rev-vdW-DF2 gives the band of the symmetric Ru-C stretch of CH bonded to two C and Ru (one mode per cell) at the reacting site before the step O-Ru(C5H5)* + H2O + H2O → O-Ru(OH)* + CpH + H2O (earlier: RuCp2 binds at O-H and loses Cp as CpH) on α-cristobalite SiO2(101) slab bearing 4.9 single silanols (≡Si-OH) per square nanometer of surface (1.6 nm² supercell) an average bond length for the stretching mode of 2.126 Å.